Calculated properties

formula	symmetry	functional	result
Zr5Si4	No. 92	r2SCAN meta-GGA	rms vibrational amplitude of zirconium along a single axis at T = 0 K 0.034 Å; rms vibrational amplitude of silicon along a single axis at T = 0 K 0.047 Å
Zr2FePdBi2	I-42d	r2SCAN meta-GGA	rms vibrational amplitude of zirconium along a single axis at T = 0 K 0.036 Å; rms vibrational amplitude of iron along a single axis at T = 0 K 0.040 Å; rms vibrational amplitude of palladium along a single axis at T = 0 K 0.035 Å; rms vibrational amplitude of bismuth along a single axis at T = 0 K 0.030 Å
Na2Ni(SeO4)2·2H2O	No. 2	r2SCAN+U	rms vibrational amplitude of sodium along a single axis at T = 0 K 0.073 Å; rms vibrational amplitude of nickel along a single axis at T = 0 K 0.043 Å; rms vibrational amplitude of hydrogen along a single axis at T = 0 K 0.133 Å; rms vibrational amplitude of selenium along a single axis at T = 0 K 0.038 Å; rms vibrational amplitude of oxygen along a single axis at T = 0 K 0.064 Å
Rb2PrCl5	Pnma	r2SCAN+rVV10	rms vibrational amplitude of rubidium along a single axis at T = 0 K 0.054 Å; rms vibrational amplitude of praseodymium along a single axis at T = 0 K 0.040 Å; rms vibrational amplitude of chlorine along a single axis at T = 0 K 0.063 Å
Ca4AsNSe	No. 107	r2SCAN meta-GGA	rms vibrational amplitude of calcium along a single axis at T = 0 K 0.056 Å; rms vibrational amplitude of arsenic along a single axis at T = 0 K 0.045 Å; rms vibrational amplitude of nitrogen along a single axis at T = 0 K 0.058 Å; rms vibrational amplitude of selenium along a single axis at T = 0 K 0.047 Å
AgIn3P2Te2	No. 115	r2SCAN+rVV10	rms vibrational amplitude of silver along a single axis at T = 0 K 0.056 Å; rms vibrational amplitude of indium along a single axis at T = 0 K 0.042 Å; rms vibrational amplitude of phosphorus along a single axis at T = 0 K 0.050 Å; rms vibrational amplitude of tellurium along a single axis at T = 0 K 0.043 Å
MgCrO4	C2/m	r2SCAN meta-GGA	rms vibrational amplitude of magnesium along a single axis at T = 0 K 0.052 Å; rms vibrational amplitude of chromium along a single axis at T = 0 K 0.039 Å; rms vibrational amplitude of oxygen along a single axis at T = 0 K 0.066 Å
NaI·2H2O	No. 2	r2SCAN+rVV10	rms vibrational amplitude of sodium along a single axis at T = 0 K 0.077 Å; rms vibrational amplitude of oxygen along a single axis at T = 0 K 0.084 Å; rms vibrational amplitude of hydrogen along a single axis at T = 0 K 0.163 Å; rms vibrational amplitude of iodine along a single axis at T = 0 K 0.053 Å
Na2TiSi4O11·2H2O	P4212	r2SCAN meta-GGA	rms vibrational amplitude of sodium along a single axis at T = 0 K 0.068 Å; rms vibrational amplitude of titanium along a single axis at T = 0 K 0.040 Å; rms vibrational amplitude of hydrogen along a single axis at T = 0 K 0.148 Å; rms vibrational amplitude of silicon along a single axis at T = 0 K 0.043 Å; rms vibrational amplitude of oxygen along a single axis at T = 0 K 0.069 Å
Zn5In2S8	No. 119	r2SCAN meta-GGA	rms vibrational amplitude of zinc along a single axis at T = 0 K 0.049 Å; rms vibrational amplitude of indium along a single axis at T = 0 K 0.041 Å; rms vibrational amplitude of sulfur along a single axis at T = 0 K 0.051 Å
ordered Hf0.5Ti0.5O2	No. 1	r2SCAN meta-GGA	rms vibrational amplitude of hafnium along a single axis at T = 0 K 0.029 Å; rms vibrational amplitude of titanium along a single axis at T = 0 K 0.039 Å; rms vibrational amplitude of oxygen along a single axis at T = 0 K 0.054 Å
ThTe2I2	No. 12	r2SCAN+rVV10	rms vibrational amplitude of thorium along a single axis at T = 0 K 0.034 Å; rms vibrational amplitude of tellurium along a single axis at T = 0 K 0.046 Å; rms vibrational amplitude of iodine along a single axis at T = 0 K 0.046 Å